Computed values

At the HSE06 level, triclinic C₇H₆BFO₃ (space group P1̄) shows a theoretical least direct gap of 3.89 eV and a theoretical band gap with spin-orbit coupling of 3.85 eV. According to r2SCAN+rVV10, orthorhombic BaBi₂CuS₄ (space group Cmcm) has a mean Bader charge (Ba) of 1.49 e, a mean Bader charge (Bi) of 1.16 e, a mean Bader charge (Cu) of 0.46 e and a mean Bader charge (S) of -1.07 e. According to r2SCAN, orthorhombic Ca₂Cu₃P₄ (space group Ibam) has a states at the Fermi level of 0.19 per eV per atom. According to r2SCAN+U, tetragonal Ba₂CrSnO₆ (space group I4/mmm) has a field gradient Vzz (Ba) of 3.87 ×10²¹ V/m², a field gradient's asymmetry (Ba) of 0.00, a quadrupole coupling size (Ba) of 22.1 MHz, a highest NQR line (Ba) of 11.1 MHz, a field gradient Vzz (Cr) of -6.83 ×10²¹ V/m² and a field gradient's asymmetry (Cr) of 0.00. At the r2SCAN level, orthorhombic Ni₅Si₃ (space group Cmmm) shows an interband ε2 (0.5 eV) of 35, an interband ε2 (0.75 eV) of 18, an interband ε2 (1 eV) of 15, an interband ε2 (1.25 eV) of 15, an interband ε2 (1.5 eV) of 14 and an interband ε2 (2 eV) of 17. At the r2SCAN+rVV10 level, cubic Bi₂MnSe₄ (manganese bismuth selenide) (space group Fd3̄m) shows an elastic constant (C11) of 71.2 GPa, an elastic constant (C12) of 47.8 GPa and an elastic constant (C44) of 19.1 GPa. At the HSE06 level, triclinic C₄H₁₁NO₆P₂ (space group P1̄) shows a theoretical band gap of 7.56 eV. According to HSE06, orthorhombic CsBa₂PaS₅ (space group Immm) has a theoretical least direct gap of 2.65 eV, a theoretical band gap with spin-orbit coupling of 2.48 eV and a theoretical least direct gap with spin-orbit coupling of 2.52 eV. According to r2SCAN shifted to the HSE06 gap, rhombohedral Cs₃(B₁₂H₁₂)At (space group R3̄m) has a refractive index at long wavelengths of 1.78, an electronic permittivity of 3.18, a refractive index at 589 nm of 1.82, a birefringence at long wavelengths of 0.007, a birefringence at 589 nm of 0.009 and a Abbe number of 35. According to r2SCAN+rVV10, monoclinic C₁₁H₁₂N₂O (space group P2₁) has a shear modulus of 5.1 GPa, a Young's modulus of 13.6 GPa, a Poisson ratio of 0.32, a density of 1.38 g/cm³, a hydrostatic bulk modulus of 12.4 GPa and a universal anisotropy index of 0.84. According to r2SCAN, cubic Zr₄Ir₂N (space group Fd3̄m) has a unscreened plasma energy of free electrons of 2.18 eV, a lowest plasmon of 15.08 eV, a sunlight absorbed by an opaque piece of 47 %, a daylight through a 10 nm film of 27 % and a mean interband ε2 from 800 to 2500 nm of 36. At the r2SCAN level, TiFe4Al3 (space group P4/mmm) shows a nearest neighbours (Fe–Al) of 2.47 Å and a nearest neighbours (Ti–Fe) of 2.55 Å. At the r2SCAN level, hexagonal HfZrSbAs (space group P6₃mc) shows a bulk modulus of 117 GPa. At the r2SCAN level, cubic ZrVFe₄ (space group F4̄3m) shows a magnetisation of 0.83 T and a spin polarisation at Fermi level of -30 %. According to r2SCAN, tetragonal YPd₅As (space group P4/mmm) has a field gradient Vzz (Y) of -0.03 ×10²¹ V/m², a field gradient Vzz (As) of 3.78 ×10²¹ V/m², a field gradient's asymmetry (As) of 0.00, a quadrupole coupling size (As) of 28.4 MHz and a highest NQR line (As) of 14.2 MHz. According to r2SCAN+rVV10, monoclinic C₁₂H₁₀N₄O₂ (space group C2/c) has an electron density of states mass of 6.6 m_e, an effective density of conduction states at 300 K of 4.3e+20 per cm³, a distance to the next conduction band of 0.04 eV, a hole mass of 8.0 m_e, a hole density of states mass of 11 m_e and an effective density of valence states at 300 K of 9.1e+20 per cm³. At the r2SCAN+rVV10 level, PbSnTe2 (space group P4/mmm) shows a mean Bader charge (Pb) of 0.75 e, a mean Bader charge (Sn) of 0.70 e and a mean Bader charge (Te) of -0.72 e. According to r2SCAN, Mg5PtAg4 (space group P4/mmm) has an electrons per atom (filled shells, Pt 5d) of 9.5, a band centre from the Fermi level (filled shells, Pt 5d) of -3.23 eV, an electrons per atom (filled shells, Ag 4d) of 9.9 and a band centre from the Fermi level (filled shells, Ag 4d) of -5.37 eV. According to r2SCAN, tetragonal Hf₂PdGa₂ (space group P4/mbm) has a states at the Fermi level of 0.36 per eV per atom. According to r2SCAN+rVV10 shifted to the HSE06 gap, trigonal Mg₂SeBr₂ (space group P3̄m1) has a refractive index at 589 nm (across c) of 2.12 and a refractive index at 589 nm (along c) of 2.07. At the r2SCAN level, cubic ScAgAuIn (space group F4̄3m) shows an interband ε2 (3 eV) of 11 and an interband ε2 (5 eV) of 10. According to r2SCAN, tetragonal Cu₄Au₄Al₃ (space group I4/mmm) has a colour CIELAB (L*) of 86, a colour CIELAB (a*) of 5, a colour CIELAB (b*) of 11 and a colour CIELAB (C*) of 12. According to r2SCAN+rVV10, K2PuSbS4 (space group P2/m) has an electron mass (along b) of 3.2 m_e. According to r2SCAN, orthorhombic La₂Ge₃ (space group Immm) has a theoretical band gap of 0.00 eV. According to r2SCAN, trigonal Zn₂InAs₂ (space group P3̄m1) has a wavelength (dip in reflectance) of 450 nm and a reflectance (dip in reflectance) of 49 %. According to r2SCAN, orthorhombic BaMg₄Cu (space group Pmma) has a mean Bader basin volume (Ba) of 33.2 Å³, a mean Bader basin volume (Mg) of 18.5 Å³ and a mean Bader basin volume (Cu) of 51.1 Å³. At the r2SCAN level, tetragonal Ba₂Au₄ZnIn₃ (space group P4̄m2) shows a states at the Fermi level per eV per atom of its element (Ba 5d) of 0.87, a states at the Fermi level per eV per atom of its element (Au 5d) of 0.095, a states at the Fermi level per eV per atom of its element (Zn 3d) of 0.007, a states at the Fermi level per eV per atom of its element (In 5s) of 0.069 and a states at the Fermi level per eV per atom of its element (In 5p) of 0.96. According to r2SCAN, monoclinic Ba₆Au₃Sn (space group P2₁/m) has an electrons per atom (filled shells, Ba 5p) of 6.0, a band centre from the Fermi level (filled shells, Ba 5p) of -14.41 eV, an electrons per atom (filled shells, Au 5d) of 9.9, a band centre from the Fermi level (filled shells, Au 5d) of -4.75 eV, an electrons per atom (filled shells, Sn 5s) of 1.8 and a band centre from the Fermi level (filled shells, Sn 5s) of -6.42 eV. According to r2SCAN, orthorhombic Na₂CaLaF₈ (space group Pmmm) has a quadrupole coupling size (Ca) of 1.20 MHz, a highest NQR line (Ca) of 0.255 MHz, a field gradient Vzz (La) of 7.65 ×10²¹ V/m², a field gradient's asymmetry (La) of 0.05, a quadrupole coupling size (La) of 38.1 MHz and a highest NQR line (La) of 8.17 MHz. At the r2SCAN level, orthorhombic Sr₂RhIr (space group Amm2) shows a field gradient Vzz (Rh) of 7.94 ×10²¹ V/m² and a field gradient's asymmetry (Rh) of 0.49. At the r2SCAN level, monoclinic La₂MgNi₂Al₃ (space group Cm) shows a width of hyperbolic range of 0.00 eV and a mean interband ε2 from 800 to 2500 nm of 34. At the r2SCAN+U level, triclinic Zn₂Fe(PO₄)₂ (space group P1̄) shows a shear modulus of 29.5 GPa, a Young's modulus of 81.9 GPa, a Poisson ratio of 0.39, a density of 3.97 g/cm³, a hydrostatic bulk modulus of 120 GPa and a universal anisotropy index of 1.6.